Computed values

In<sub>2</sub>S<sub>2</sub>Se (space group No. 109) by PBEsol → C<sub>44</sub> 11.66 GPa, ω<sub>max</sub>(Γ) of the simulation cell 338.6 cm^-1, Poisson's ratio from the Hill-averaged bulk and shear moduli 0.250, aggregate compressional wave velocity V<sub>P</sub> 2.798 km/s, S-wave velocity of the polycrystalline material 1.615 km/s, elastic-constant Debye temperature T<sub>D</sub> 170.9 K
ordered Hg<sub>0.25</sub>Mg<sub>0.75</sub>S<sub>0.5</sub>Te<sub>0.5</sub> (space group No. 156) by SevenNet-l3i5 (machine-learned potential) → C<sub>44</sub> 13.42 GPa, Poisson's ratio from the Hill-averaged bulk and shear moduli 0.337, aggregate compressional wave velocity V<sub>P</sub> 3.755 km/s, S-wave velocity of the polycrystalline material 1.863 km/s, elastic-constant Debye temperature T<sub>D</sub> 202.0 K
SbScSe (space group No. 129) by SevenNet-0 (machine-learned potential) → C<sub>44</sub> 18.06 GPa, Poisson's ratio from the Hill-averaged bulk and shear moduli 0.303, aggregate compressional wave velocity V<sub>P</sub> 4.123 km/s, S-wave velocity of the polycrystalline material 2.192 km/s, elastic-constant Debye temperature T<sub>D</sub> 249.8 K
AsCdCs (space group No. 129) by PET-MAD-S 1.6 (machine-learned potential) → C<sub>44</sub> 11.33 GPa, Poisson's ratio from the Hill-averaged bulk and shear moduli 0.227, aggregate compressional wave velocity V<sub>P</sub> 2.603 km/s, S-wave velocity of the polycrystalline material 1.547 km/s, elastic-constant Debye temperature T<sub>D</sub> 160.8 K